Simulation summary

B27-titanium monoboride, under uniaxial strain of +4.5% in the [100] direction, other dimensions fixed
functional: HSE
computed Eg: 0.00 eV
experimental value: unstrained TiB (Pnma): band gap = 0 eV (a metal, no gap)

TaWMo2Se8 (P-6m2), +3% biaxial strain in the (0001) plane
functional: r²SCAN+rVV10
strain perpendicular to the (0001) plane: -1.220 %